[rev-vdW-DF2] reaction Mo((CH3)3CN)2(HN(CH3)2)(NH2)* → Mo((CH3)3CN)2(NH2)* + HN(CH3)2* on Mo/N-terminated β-Mo2N(001) (remark: the program warned about an electronic state; the barrier may be too low, as DFT didn't follow the whole path): Mo–N distance in the transition state, breaking bond = 2.90 angstrom, ν‡ (magnitude of the imaginary frequency, fixed slab) = 59 cm^-1, Bader charge on the adsorbate in the transition state (net) = -0.99 e, ZPE difference between transition state and initial state = -0.02 eV
[rev-vdW-DF2] reaction Mo((CH3)3CN)(N(CH3)2)2* → Mo(N(CH3)2)2* + (CH3)3CN* on Mo(111): Mo–N distance in the transition state, breaking bond = 2.69 angstrom, ν‡ (magnitude of the imaginary frequency, fixed slab) = 85 cm^-1, Bader charge on the adsorbate in the transition state (net) = -1.02 e, ZPE difference between transition state and initial state = -0.02 eV